DFT results

Ru5NiPt2 in I4/mmm, lattice parameters set to Co2NiRu5 values by GGA-PBEsol (remark: without LO-TO splitting) → highest phonon wavenumber at q = 0 (without LO–TO splitting) 284 cm-1
Zn2Hg5Se7 in I-4m2 by Stillinger-Weber (force field) (remark: without LO-TO splitting) → highest phonon wavenumber at q = 0 (without LO–TO splitting) 303 cm-1
AuNb7 in P4/mmm, P = 8 GPa by HSE06 hybrid DFT (remark: without LO-TO splitting) → highest phonon wavenumber at q = 0 (without LO–TO splitting) 263 cm-1
B3Al4P3As4 in R3m by GGA-PBEsol (remark: without LO-TO splitting) → highest phonon wavenumber at q = 0 (without LO–TO splitting) 705 cm-1
InBNP in P3m1, P = 7.5 GPa by GGA-PBEsol (remark: without LO-TO splitting) → highest phonon wavenumber at q = 0 (without LO–TO splitting) 968 cm-1
silicon ditelluride in Ibam, biaxially strained by +1.5% in the (001) plane by vdW-DF3-opt1 (remark: without LO-TO splitting) → highest phonon wavenumber at q = 0 (without LO–TO splitting) 394 cm-1
NaSbO2 in C2/c by MACE-MPA-0+D3(BJ) (machine-learned potential) (remark: doubtful: it relaxed to a cell whose proportions differ from the given one's by over 8%; without LO-TO splitting) → highest phonon wavenumber at q = 0 (without LO–TO splitting) 557 cm-1
SnAuNi in I4/mmm, +1.5% [100] uniaxial strain, lateral dimensions fixed by SevenNet-0 (machine-learned potential) (remark: without LO-TO splitting) → highest phonon wavenumber at q = 0 (without LO–TO splitting) 175 cm-1